## amorphous phase of In-Ga-Zn-O with 2:3:1 cation stoichiometry, Ga atom (bonded to 4 O; 2.08 Å from the defect) at an O vacancy with one H 3.9 Å away (charge -1; as H on metal; the missing O was bonded to 1 In, 2 Ga and 1 Zn; the metals nearest to the vacant site are Zn at 1.5 Å, Ga at 1.8 Å, Ga at 2.1 Å, Zn at 2.6 Å and In at 3.6 Å)
HSE06 on r²SCAN geometries results
remark: such values missed their lab check; a learned potential made the glass; metals trap two of the electrons, and in HSE06 such forms are almost never as stable as charge +1; the sign means little, as η is near 1
quadrupole coupling C_Q of ⁷¹Ga: -26.1 MHz

## Pd at the bcc Mo Σ11 (332)[1-10] symmetric tilt boundary, one solute atom per 0.93 nm²
r2SCAN results
remark: not checked against measurements
free-surface segregation energy from a substitutional site in bulk Mo (negative if bound) (solute at its most stable site on either fracture surface): -1.76 eV

## bare ruthenium (0001) substrate, band of the bend of SiH bonded to three Ru (mixed with the antisymmetric stretch of H bonded to Ru and Si; symmetric stretch of H bonded to Ru and Si; the highest in wavenumber of 3 such; one mode per cell) at the reacting site before the step Cl* + SiH3* → SiH3Cl (earlier: SiH3Cl dissociates at its bond to Cl), 1.0 nm² cell
PBEsol results
remark: not checked against measurements
infrared intensity (per cell, field normal to the surface): 1.8 km/mol

## aqueous [Mo(C2H6O7P2)(H2O)4]⁺, octahedral, quartet, ligand bound by 2 phosphoryl O, protonated at alcohol O and phosphoryl O ×2; ligand, in any protonation state: 1-hydroxyethane-1,1-diphosphonate
B3LYP-D4/C-PCM with 12 explicit outer waters results
mean bond length from Mo to the ligand's phosphoryl O: 2.103 Å
mean bond length from Mo to water: 2.156 Å
number of hydrogen bonds donated to the outer waters: 9
number of hydrogen bonds accepted from the outer waters: 6

## polar orthorhombic (Pca21) ZrO2 with Nb on 6.25% of the cation sites and N on 3.12% of the anion sites, stress-free, one quasi-random Zr30Nb2O62N2 cell, uniform polarization reversal with oxygen crossing the cation planes, through Pbcm
r²SCAN+rVV10 results
remark: not checked against measurements
switching barrier: 126.9 meV per formula unit
energy of the reversed state relative to the start, with the dopants left in place: 8.2 meV per formula unit
spontaneous polarization (half the charge switched along c): 66.2 μC/cm²

## monoclinic HfO₂(-111) fluorinated to 18.3 F atoms/nm², N atom (bonded to 3 H, and to Hf of the surface; donating an H bond to F) of intact adsorbed NH3, coverage 0.76 per nm²
HSE06 ΔSCF on r²SCAN+rVV10 geometries results
remark: its lab check passed, but had no case like this; the surface is metastable, as it has a lower form; a bond of the surface opens
core-level N 1s binding energy (from the vacuum level of the adsorbate-free surface, calibrated to one measured line): 406.96 eV

## freestanding ZnO thin film with (0001) orientation and 7 cation layers derived from the wurtzite structure (P63mc), 2×2 cell, with 2 × (OH⁻ added on the positive face and H⁺ added on the negative face), doped with 1 Ca for Zn per 36 Å² cell, dopants in the middle layers
r²SCAN+rVV10 results
remark: not checked against measurements; sensitive to the arrangement of H; the k-mesh can miss a band edge
ionisation energy (polarization's positive face): 4.27 eV
ionisation energy (polarization's negative face): 4.88 eV
electron affinity (polarization's positive face): 2.87 eV
electron affinity (polarization's negative face): 3.48 eV
calculated band gap (counting any surface states): 1.40 eV

## gas-phase dissociation MoCl2(NCMe)2⁻ (rearranged) → MoCl2(NCMe)⁻ + MeCN, NCMe: acetonitrile
ωB97M-V//ωB97X-D3(BJ) results
remark: not checked against measurements; the ion may have a lower form; a ground state's spin is unsure
dissociation energy at 0 K: 0.63 eV

## pentatungsten trisilicide (I4/mcm), N at a vacancy of W near W on Si's site, replacing one 8h Si atom
LAK + defect scattering theory results
remark: not checked against measurements; spin-orbit coupling would change it
residual resistivity in the dilute limit (averaged over directions): 93.9 μΩ cm per at.%

## polar orthorhombic (Pca21) Hf0.5Zr0.5O2 with Mg on 6.25% of the cation sites and compensating vacancies on 3.12% of the O sites, (111) film at 0% biaxial strain, one quasi-random Hf15Zr15Mg2O62 cell, uniform polarization reversal with the polar and spacer layers swapping roles
r2SCAN results
remark: not checked against measurements
switching barrier: 52.2 meV per formula unit
energy of the reversed state relative to the start, with the dopants left in place: 38.2 meV per formula unit
spontaneous polarization (half the charge switched along c): 43.4 μC/cm²

## α-quartz SiO2 (P3221), As on Si's site next to Zr on Si's site, charge 0, spin 1/2, about C1 symmetry, nucleus: As with 4 O at 1.72 to 1.86 Å, part of the defect and with the most spin
HSE06 results
remark: this charge is never the stable one; the isotropic part lacks core polarization; in a test radical the isotropic part was over 25% off the all-electron value
isotropic ⁷⁵As hyperfine coupling a: 4015 MHz
axial ⁷⁵As hyperfine coupling b (A∥ = a + 2b): 106 MHz

## amorphous In-Zn-O with In:Zn = 1:3, Zn atom (bonded to 4 O; 3.64 Å from the defect) at an O vacancy (charge +2; the missing O was bonded to 2 In and 2 Zn; nearest metals Zn at 2.3 Å, Zn at 2.4 Å, In at 2.5 Å, In at 2.6 Å and Zn at 2.9 Å)
r2SCAN results
remark: such values missed their lab check; a learned potential made the glass
quadrupole coupling C_Q of ⁶⁷Zn: 11.7 MHz
field-gradient asymmetry η: 0.70

## H-terminated Si₀.₅Ge₀.₅(100)-(2×1) (one H per dimer atom), Ti atom (in Cl3Ti; bonded to 3 Cl, and to Si of the surface) of the adsorbed product of the step Si-H* + TiCl4 → Si-TiCl3* + HCl, coverage 0.82 per nm²
r²SCAN+rVV10 results
remark: one random arrangement of the alloy; the product may have lower forms
shortest bond length Ti-Cl: 2.18 Å
longest bond length Ti-Cl: 2.19 Å
bond length Ti-Si (to the surface): 2.52 Å
height above the adsorbate-free surface's top heavy atom: 2.4 Å

## 4H-silicon carbide, Ta at the C position, 4H polytype, quasi-cubic (k) C site, charge +2, 1 unpaired electron, Ta relaxed off the site, no free-carrier scattering, 1e20 defects/cm³, averaged over directions
r²SCAN + T-matrix and Boltzmann transport results
remark: this method missed its lab check on dopants that give free carriers; the defect's scattering is probably a little low; leaves out scattering by the defect's spin or reorientation
lattice thermal conductivity at 200 K: 131 W/(m K)
lattice thermal conductivity at 400 K: 76.9 W/(m K)
lattice thermal conductivity at 600 K: 59.3 W/(m K)

## dissociative electron ionisation of an isolated Fe(CO)₄(N₂) molecule into Fe(CO)₃(N₂)⁺, neutral CO and 2 outgoing electrons
B2GP-PLYP-D3(BJ)//ωB97X-D3(BJ) results
remark: this method's mean absolute error is over its lab check's limit; the double hybrid and the other functionals disagree; a ground state's spin is unsure
thermochemical threshold energy at 0 K: 10.17 eV

## wurtzite AlN with Mg on 12.5% of the cation sites and Hf on 12.5% of the cation sites, with the dopants filling whole columns along c, stress-free, Al36Mg6Hf6N48 cell, uniform polarization reversal through the layered hexagonal structure
PBEsol results
remark: not checked against measurements
switching barrier: 113.4 meV per formula unit
energy of the reversed state relative to the start, with the dopants left in place: 4.4 meV per formula unit
spontaneous polarization (half the charge switched along c): 114.1 μC/cm²